DFT results

When Hg3SiS2F6 (space group P-3m1) is calculated with r2SCAN+rVV10, the Vzz(F) is 11.6 ×10²¹ V/m² and the η of the EFG at F is 0.24.
We ran r2SCAN on La2YMg2 (space group Cmmm) and found that its Vzz(Mg) is 0.22 ×10²¹ V/m², its η of the EFG at Mg is 0.12, its absolute value of the nuclear quadrupole coupling constant of magnesium is 1.06 MHz and its highest Mg NQR frequency is 0.317 MHz.
When Ba2Au5Sn3 (space group Ibam) is calculated with r2SCAN, the Vzz(Ba) is -1.97 ×10²¹ V/m², the η of the EFG at Ba is 0.86, the absolute value of the nuclear quadrupole coupling constant of barium is 11.3 MHz and the highest Ba NQR frequency is 6.29 MHz.
When Ba2FeInO5 (space group Imma) is calculated with r2SCAN+U, the Vzz(Ba) is 10.2 ×10²¹ V/m², the η of the EFG at Ba is 0.73, the absolute value of the nuclear quadrupole coupling constant of barium is 58.2 MHz, the highest Ba NQR frequency is 31.6 MHz, the Vzz(Fe) is -8.07 ×10²¹ V/m² and the η of the EFG at Fe is 0.09.